At the HSE06+D3 level, Ho2S3 [Pnma] shows a density ρ of 7.02 g/cm³ and an energy relative to competing phases of -63 meV per atom. As measured, Ho2S3 (monoclinic, P21/m) has a density of 5.92 g/cm³.
According to r2SCAN meta-GGA, orthorhombic Ge3Te4 [Pnma] has a shear modulus of 12 GPa and an elastic modulus (E) of 31 GPa.
At the Meep, on r2SCAN level, cubic Mo3Si4 [I-43d] shows an ER of the wire-grid polarizer (WGP) at 193 nm of 24.5 dB and a wire-grid transmission for the passed polarisation at 193 nm of 32 %.
According to r2SCAN meta-GGA, a (112) slab of monoclinic Sr5Ge2N6 [C2/c] has a surface energy per unit area of 0.9 J m⁻².
At the Boltzmann equation in the hybrid HSE06 level, cubic Nd2Sn2O7 (neodymium stannate) [Fd-3m] shows an off-diagonal share of the lattice thermal conductivity at room temperature in an HSE06 BTE calculation of 9.98 %, a ratio of largest to smallest principal lattice thermal conductivity at room temperature from the phonon Boltzmann equation at the HSE06 level of 1.00, a smallest principal value of the HSE06 BTE lattice thermal conductivity tensor at room temperature of 4.47 W/m·K, a mode-averaged phonon linewidth normalized by frequency at room temperature with the HSE06 hybrid functional of 3.0 % and an orientation-averaged phonon thermal conductivity at room temperature calculated with the HSE06 hybrid functional of 4.47 W/m·K.
At the anisotropic Eliashberg theory in r2SCAN level, tetragonal Al5Co [I4/mcm] shows an anisotropic Eliashberg Tc (r2SCAN, with any spin-orbit correction) of 0.0 K.
According to HSE06 hybrid DFT, rhombohedral Lu2GeI2 [R-3m] has a calculated direct gap Eg^dir of 1.19 eV.
At the BSE on r2SCAN level, trigonal TlNa2Cl3 [P-3m1] shows a linear dichroism in Cl K-edge XAS of 0.12 Mb and an E_CBM − E_peak for the first Cl K-edge XANES peak (BSE) of 1.3 eV.
According to r2SCAN, intrinsic part, bands filled at 300 K, hexagonal Hf3YN4 [P63/mmc] has a SHC for spin along the spin-current direction (r2SCAN) of 63 ħ/e S/cm and a σSH (r2SCAN) of -55 ħ/e S/cm.
According to r2SCAN+rVV10, triclinic ZnCu2SiTe2S2 [P1] has a ΔHf of -0.4 eV atom⁻¹.
At the r2SCAN+rVV10 level, cubic NaCs2AsBr6 [Fm-3m] shows a shear modulus of 13 GPa and an elastic modulus (E) of 32 GPa.
At the r2SCAN meta-GGA level, cubic Fe2Mn3Si3 [Pn-3m] shows a volume of 11 Å^3/atom.
At the r2SCAN+U level, monoclinic CrLaPO6 [Cc] shows a density ρ of 5.05 g/cm³ and an energy relative to competing phases of 255 meV per atom.
At the r2SCAN+rVV10 level, monoclinic Ga2Te2S [Cc] shows a volume of 28 Å^3/atom.
At the r2SCAN meta-GGA level, rhombohedral Sn2MnCdO6 [R3] shows a ΔHf of -1.8 eV atom⁻¹.
According to r2SCAN+rVV10, hexagonal Sn2Zn3Pt2 [P63/mmc] has a calculated energy gap of 0.0 eV.